Calculated properties

RbGe3VO9 (P-6c2, hexagonal) was studied in PBE+U, where its formation energy from the elements equals -2.16 eV atom⁻¹.
Within rev-vdW-DF2, WTaSe2Te2 (P3m1, trigonal) is found to have a formation energy from the elements of -0.42 eV atom⁻¹.